According to EAM (force field), the (1 1 1) surface of cubic Fe (iron) [Fm-3m, No. 225] (11.8-Å-thick slab) has a specific surface energy of 1.25 J/m2. In experiments on Fe (Im-3m), the mean surface energy is 1.95 J/m² (in ultra high vacuum or helium).
At the rev-vdW-DF2 level, hexagonal MoSiC2(11-20) surface [P63mc, No. 186] (6.2-Å-thick slab) (remark: doubtful: it includes the strain energy of another functional's geometry) shows a specific surface energy of 2.10 J/m2.
At the GGA-PBE level, monoclinic Y2Sc3AlN6(0 1 0) surface [C2/m, No. 12] (4.9-Å-thick slab) shows a specific surface energy of 2.50 J/m2.
At the DFT-LDA level, B2 cobalt aluminide(1 1 0) surface (7.9-Å-thick slab) shows a specific surface energy of 2.57 J/m2.
At the GGA-PBE level, the (0 0 1) surface of huanzalaite (magnesium tungsten oxide) (7.5-Å-thick slab) shows a specific surface energy of 1.13 J/m2.
At the PBE+D3 level, trigonal Ga2AlP3(11-20) surface [P3m1, No. 156] (3.8-Å-thick slab) shows a specific surface energy of 0.80 J/m2.
According to GGA-PBE, the (0001) surface of C40 NbSi2 [P6422] (11.0 Å film) (remark: doubtful: it includes the strain energy of another functional's geometry) has a specific surface energy of 2.25 J/m2.
At the GGA-PBEsol level, tetragonal TiCoNiAl(1 1 0) surface [P4mm, No. 99] (8.3-Å-thick slab) shows a specific surface energy of 1.79 J/m2.